DFT results

1. amorphous In-Ga-Zn-O (In:Ga:Zn = 2:3:1), O atom (of a hydroxyl; neighbours Ga at 1.93 Å (which has 4 O), Ga at 2.17 Å (5 O); H at 0.971 Å; 0.97 Å from the defect) at interstitial H (charge +1; as a hydroxyl; nearest metals Ga at 2.4 Å, Ga at 2.7 Å, Ga at 2.7 Å, Ga at 3.4 Å and In at 3.5 Å), 1 eV broadening, energy scale calibrated to ZnO's measured peak: r2SCAN with a full core hole (remark: not checked against measurements; a learned potential made the glass) X-ray absorption cross-section σ at O K-edge peak 1 of 2 2.03 Mb, oxygen K-edge photoabsorption cross section at peak 2 of 2 0.87 Mb
2. low-density non-crystalline InGaZnO₄ (mass density 5.24 g/cm³), O atom (neighbours Ga at 1.84 Å (which has 4 O), Ga at 1.84 Å (4 O), Zn at 2.02 Å (4 O)), defect-free, quenched sample 7, 1 eV broadening, energy scale calibrated to ZnO's measured peak: LAK with a full core hole on r2SCAN geometries (remark: not checked against measurements; a learned potential made the glass) X-ray absorption cross-section σ at O K-edge peak 1 of 2 1.37 Mb, oxygen K-edge photoabsorption cross section at peak 2 of 2 0.35 Mb
3. amorphous ternary oxide containing gallium and zinc in a mole ratio of 1 to 5, O atom (neighbours Ga at 1.87 Å (which has 5 O), Zn at 1.91 Å (4 O), Zn at 1.96 Å (4 O)), defect-free, quenched sample 1, 1 eV broadening, energy scale calibrated to ZnO's measured peak: r2SCAN with half a core hole (remark: not checked against measurements; a learned potential made the glass) X-ray absorption cross-section σ at O K-edge peak 1 of 2 1.24 Mb, oxygen K-edge photoabsorption cross section at peak 2 of 2 0.89 Mb
4. amorphous In-Ga-Zn-O (In:Ga:Zn = 2:1:3), O atom (neighbours Zn at 1.94 Å (which has 4 O), Ga at 1.99 Å (5 O), Zn at 2.16 Å (5 O), In at 2.27 Å (6 O)), defect-free, quenched sample 6, 1 eV broadening, energy scale calibrated to ZnO's measured peak: r2SCAN with half a core hole (remark: not checked against measurements; a learned potential made the glass) X-ray absorption cross-section σ at O K-edge peak 1 of 2 1.00 Mb, oxygen K-edge photoabsorption cross section at peak 2 of 2 1.12 Mb
5. amorphous Ga-Zn oxide (Ga:Zn = 2:1), O atom (neighbours Ga at 1.88 Å (which has 4 O), Ga at 1.90 Å (4 O), Ga at 1.94 Å (4 O)), defect-free, quenched sample 6, 1 eV broadening, energy scale calibrated to ZnO's measured peak: r2SCAN with a full core hole (remark: not checked against measurements; a learned potential made the glass) X-ray absorption cross-section σ at O K-edge peak 1 of 2 1.46 Mb, oxygen K-edge photoabsorption cross section at peak 2 of 2 1.09 Mb
6. amorphous ternary oxide containing indium and zinc in a mole ratio of 2 to 1, O atom (neighbours Zn at 2.18 Å (which has 4 O), In at 2.21 Å (6 O), In at 2.23 Å (5 O), In at 2.28 Å (6 O)), defect-free, quenched sample 5, 1 eV broadening, energy scale calibrated to ZnO's measured peak: r2SCAN with a full core hole (remark: not checked against measurements; a learned potential made the glass) X-ray absorption cross-section σ at O K-edge peak 1 of 3 1.04 Mb, oxygen K-edge photoabsorption cross section at peak 2 of 3 0.64 Mb, O K-edge XANES peak cross-section (peak 3 of 3) 0.41 Mb
7. amorphous In-Ga-Zn oxide (In:Ga:Zn = 10:1:1), O atom (neighbours Ga at 1.91 Å (which has 4 O), In at 2.11 Å (5 O), In at 2.26 Å (6 O), In at 2.30 Å (6 O)), defect-free, quenched sample 6, 1 eV broadening, energy scale calibrated to ZnO's measured peak: r2SCAN with half a core hole (remark: not checked against measurements; a learned potential made the glass) X-ray absorption cross-section σ at O K-edge peak 1 of 2 1.31 Mb, oxygen K-edge photoabsorption cross section at peak 2 of 2 0.94 Mb
8. amorphous ternary oxide containing indium and gallium in a mole ratio of 1 to 5, O atom (neighbours Ga at 1.82 Å (which has 5 O), Ga at 1.89 Å (5 O), Ga at 1.92 Å (5 O)), defect-free, quenched sample 7, 1 eV broadening, energy scale calibrated to ZnO's measured peak: LAK with a full core hole on r2SCAN geometries (remark: not checked against measurements; a learned potential made the glass) X-ray absorption cross-section σ at O K-edge peak 1 of 3 0.82 Mb, oxygen K-edge photoabsorption cross section at peak 2 of 3 0.84 Mb, O K-edge XANES peak cross-section (peak 3 of 3) 0.81 Mb
9. amorphous ternary oxide containing indium and gallium in a mole ratio of 2 to 1, O atom (neighbours In at 2.16 Å (which has 5 O), In at 2.21 Å (6 O), In at 2.22 Å (6 O), In at 2.31 Å (5 O)), defect-free, quenched sample 3, 1 eV broadening, energy scale calibrated to ZnO's measured peak: r2SCAN with half a core hole (remark: not checked against measurements; a learned potential made the glass) X-ray absorption cross-section σ at O K-edge peak 1 of 3 1.66 Mb, oxygen K-edge photoabsorption cross section at peak 2 of 3 0.81 Mb, O K-edge XANES peak cross-section (peak 3 of 3) 0.38 Mb
10. amorphous ternary oxide containing gallium and zinc in a mole ratio of 5 to 1, O atom (neighbours Ga at 1.85 Å (which has 4 O), Ga at 1.88 Å (5 O), Zn at 2.02 Å (4 O)), defect-free, quenched sample 1, 1 eV broadening, energy scale calibrated to ZnO's measured peak: r2SCAN with a full core hole (remark: not checked against measurements; a learned potential made the glass) X-ray absorption cross-section σ at O K-edge peak 1 of 3 1.36 Mb, oxygen K-edge photoabsorption cross section at peak 2 of 3 1.09 Mb, O K-edge XANES peak cross-section (peak 3 of 3) 0.58 Mb
11. amorphous ternary oxide containing indium and zinc in a mole ratio of 1 to 2, O atom (neighbours Zn at 1.99 Å (which has 4 O), In at 2.09 Å (5 O), In at 2.18 Å (6 O)), defect-free, quenched sample 1, 1 eV broadening, energy scale calibrated to ZnO's measured peak: r2SCAN with a full core hole (remark: not checked against measurements; a learned potential made the glass) X-ray absorption cross-section σ at O K-edge peak 1 of 2 0.93 Mb, oxygen K-edge photoabsorption cross section at peak 2 of 2 0.80 Mb
12. amorphous In-Ga-Zn oxide (In:Ga:Zn = 1:4:1), O atom (of a hydroxyl; neighbours Ga at 1.89 Å (which has 4 O), In at 2.35 Å (6 O), Zn at 2.38 Å (5 O); H at 0.970 Å; 0.97 Å from the defect) at interstitial H (charge +1; as a hydroxyl; nearest metals Ga at 2.4 Å, In at 2.7 Å, Ga at 3.0 Å, Zn at 3.1 Å and Ga at 3.4 Å), 1 eV broadening, energy scale calibrated to ZnO's measured peak: LAK with a full core hole on r2SCAN geometries (remark: not checked against measurements; a learned potential made the glass) X-ray absorption cross-section σ at O K-edge peak 1 of 3 1.39 Mb, oxygen K-edge photoabsorption cross section at peak 2 of 3 0.75 Mb, O K-edge XANES peak cross-section (peak 3 of 3) 0.50 Mb